Simulation summary

r2SCAN meta-GGA predicts that missing O atom near the interface of amorphous La2O3 with amorphous SiO2 (1.8 Å into the a-La2O3 from interface 1) (remark: one site in one model; the glass itself may hold the carrier; a lower electronic state wasn't relaxed; the defect moves or rebonds away from this site; a lower structure may be missing; the same calculation in HSE06 missed its lab check) has a transition level above valence band of amorphous La2O3 (+2/0) of 3.63 eV.